Ti3Mg2 (space group R-3m), -2.4% biaxial strain in the (0001) plane, other dimensions held | EAM (force field) | minimum optical phonon frequency ω_min at the Γ point (imaginary modes negative) 180.0 cm^-1
cubic hafnium(IV) sulfide (space group Pa-3) | r²SCAN+D3(BJ) | volume 20.4 Å^3/atom